Calculated properties

When a single W adatom on one layer of pseudomorphic Ru on Pt(111) is calculated with transition-state theory on RPBE (remark: not checked against measurements; the adatom is metastable, as it's lower once it enters or rearranges the surface; the added element's arrangement is assumed; the prefactor is assumed, and may be tenfold off), the single-path rate of place exchange between adatom and surface atom at 25 °C is 3100 s⁻¹, the single-path rate of place exchange between adatom and surface atom at 100 °C is 290000 s⁻¹, the single-path rate of place exchange between adatom and surface atom at 250 °C is 5.5e+07 s⁻¹ and the single-path rate of place exchange between adatom and surface atom at 400 °C is 1.1e+09 s⁻¹.